Simulation summary

PBEsol predicts that Ga4RhRu5Mn2 [Cm] (remark: not the ground state) has an E_form of -0.3 eV atom⁻¹. r2SCAN predicts that NiY2BaO5 [Immm] (remark: not the ground state) has an E_form of -3.1 eV atom⁻¹. LDA predicts that AuInSn [F-43m] has an E_form of -0.2 eV atom⁻¹. HSE06 predicts that SnPdTe4 [P21/c] (remark: doubtful: it includes the strain energy of another functional's geometry) has an E_form of -0.2 eV atom⁻¹.